First-principles data

DFT (PBEsol) predicts that cubic Ti2C (-1.6% biaxial strain parallel to (110)) has a volumetric mass density of 4.687 g/cm³, a mean nearest-neighbour (NN) spacing of 2.073 Å, a min. C–1NN distance of 2.070 Å, a maximum first-shell C–neighbour separation r_max of 2.086 Å and an out-of-plane strain ε_⊥ for the (110) orientation of 0.988 %. RPBE+SOC predicts that hexagonal MoP (-2.4% axial strain along [0001] at fixed cross-section) has a DOS near E_F (about ±0.2 eV) of 0.392 states/eV per atom and a Fermi velocity averaged over the Fermi surface of 6.165 10⁵ m/s. PET-MAD-S 1.6 (machine-learned potential) gives rock-salt NbC (at p = 3 GPa) (remark: without LO-TO splitting) a highest phonon wavenumber at q = 0 (without LO–TO splitting) of 421 1/cm. As measured, NbC (Fm-3m) at ambient pressure has a zone-centre TO phonon of 17 THz (zone-centre optical mode, TO and LO not distinguished). DFT (PBEsol) predicts that InGaAlSb3 (Cm, No. 8) (relaxed from Cm polymorph 2) has a cell volume per atom of 30.7 Å^3/atom.